Simulation summary

formula  symmetry  functional  result
tetragonal F₂Li₂NiO  P4/nmm, No. 129  PBE+U  average volume per atom 9 Å3/atom
tetragonal ScGaAl₂N₄ (scandium gallium aluminum nitride)  P4̄2m, No. 111  DFT-PBEsol  Debye temperature ΘD from the average sound velocity 643.8 K